| Crystal | Symmetry | Case | Functional | QTAIM atomic charge of As in the ground state [e] | Δq_Bader(As) relative to the pristine bulk [e] |
|---|---|---|---|---|---|
| zinc-blende GaAs | F-43m | Si on As's site next to a vacancy of Ga, charge -2, atom: As with 3 Ga at 2.42 to 2.45 Å, 2.2 Å from the defect | r2SCAN | -0.55 | 0.12 |